{"compound": "CuSSe", "space_group": "Pmn2_1", "method": "r²SCAN", "Fermi-level DOS projected onto Cu 3d orbitals (per eV per Cu atom)": 0.38, "Fermi-level DOS projected onto Se 4p orbitals (per eV per Se atom)": 0.53, "Fermi-level DOS projected onto S 3p orbitals (per eV per S atom)": 0.37}